{"formula": "hydroxylated α-cristobalite SiO2(101) (single silanols, 4.9 OH/nm²)", "case": "band of the O-H stretch of weakly hydrogen-bonded OH bonded to Si (the lower in wavenumber of 2 such; one mode per cell) at the reacting site before the step Zr-O-H* + HfCl4 → Zr-O-HfCl3* + HCl (earlier: ZrCl4 binds at O-H and loses Cl as HCl, then H2O replaces the grafted group's Cl with OH, releasing HCl (three times)), cell covering 1.6 square nanometres", "xc": "PBEsol", "remark": "not checked against measurements; rough, from few k-points", "I_IR per cell (in-plane, x + y) [km/mol]": 530}
{"formula": "OH-terminated amorphous InGaZnO4 (6.9 OH nm⁻²)", "case": "band of the N-H stretch of hydrogen-bonded NH bonded to C and Si (one mode per cell) at the reacting site before the step O-H* + O-SiH2(NHtBu)* → (O)2SiH2* + tBuNH2 (earlier: SiH2(NHtBu)2 binds at O-H and loses NHtBu as tBuNH2), cell covering 1.2 square nanometres", "xc": "PBEsol", "remark": "not checked against measurements; one small patch, and a learned potential made the glass", "IR intensity per cell with the field normal to the surface [km/mol]": 37}
{"formula": "hydroxylated monoclinic HfO2(-111), with 2.3 terminal OH and 2.3 bridging OH per nm²", "case": "band of the symmetric Hf-O stretch of OH bonded to two Hf (mixed with the antisymmetric Hf-O stretch of O bonded to four Hf; one mode per cell) at the reacting site after the step O-HfCl3* + H2O → O-HfCl2(OH)* + HCl (earlier: HfCl4 binds at O-H and loses Cl as HCl), 1.3 nm² cell", "xc": "rev-vdW-DF2", "remark": "not checked against measurements; the product may have lower forms; less sure, as it couples to atoms that were held", "IR intensity per cell with the field normal to the surface [km/mol]": 13}
{"formula": "pristine Mo(110)", "case": "band of the skeletal bend at N bonded to two C and two Mo (mixed with the antisymmetric Mo-N stretch of N bonded to two C and two Mo; the lower in wavenumber of 2 such; one mode per cell) at the reacting site after the step SiMe3(NMe2) → SiMe3* + NMe2*, cell covering 1.1 square nanometres", "xc": "r2SCAN+rVV10", "remark": "not checked against measurements; the product may have lower forms", "IR intensity per cell with the field normal to the surface [km/mol]": 0.0}
{"formula": "AlN(10-10), with one NH2 on each top Al and one H on each top N", "case": "band of the symmetric N-H stretch of hydrogen-bonded NH2 bonded to Al (one mode per cell) at the reacting site before the step N-H* + N-Hf(NH2)3* → (N)2Hf(NH2)2* + NH3 (earlier: HfCl4 binds at N-H and loses Cl as HCl, then NH3 replaces the grafted group's Cl with NH2, releasing HCl (three times)), 0.9 nm² cell", "xc": "PBEsol", "remark": "not checked against measurements; another conformer than in r2SCAN+rVV10", "IR intensity per cell with the field normal to the surface [km/mol]": 0.2}
{"formula": "clean Si(001)-(2×1) surface", "case": "band of the As-H stretch of AsH2 bonded to Si (the lower in wavenumber of 2 such; one mode per cell) at the reacting site after the step AsH3(g) → AsH2* + H* (at the two atoms of one dimer (bare Si and bare Ge)), cell covering 2.4 square nanometres", "xc": "rev-vdW-DF2", "remark": "not checked against measurements; the product may have lower forms", "IR intensity per cell with the field normal to the surface [km/mol]": 0.8}
{"formula": "β-Si3N4(0001) functionalized with NH2 at 6.0/nm² and NH at 6.0/nm²", "case": "band of the free N-H stretch of hydrogen-bonded NH2 bonded to Hf and Si (one mode per cell) at the reacting site before the step N-HfCl(NH2)2* + NH3 → N-Hf(NH2)3* + HCl (earlier: HfCl4 binds at N-H and loses Cl as HCl, then NH3 replaces the grafted group's Cl with NH2, releasing HCl (twice)), cell covering 1.5 square nanometres", "xc": "PBEsol", "remark": "not checked against measurements; rough, from few k-points", "I_IR per cell (in-plane, x + y) [km/mol]": 27}
{"formula": "amorphous Al2O3 with 7.2 OH per nm²", "case": "band of the O-H stretch of hydrogen-bonded OH bonded to two Al (the higher in wavenumber of 2 such; one mode per cell) at the reacting site before the step O-H* + HfCl4 → O-HfCl3* + HCl, 1.1 nm² cell", "xc": "r2SCAN+rVV10", "remark": "not checked against measurements; one small patch, and a learned potential made the glass; other bonds also changed, which the equation doesn't show", "IR intensity per cell with the field normal to the surface [km/mol]": 72}
{"formula": "bare Ru(0001)", "case": "band of the antisymmetric deformation of CH3 bonded to O (2 modes per cell) at the reacting site before the step OMe* → O* + CH3* (earlier: OMe is adsorbed alone), 1.0 nm² cell", "xc": "r2SCAN+rVV10", "remark": "not checked against measurements", "IR intensity per cell with the field normal to the surface [km/mol]": 0.0}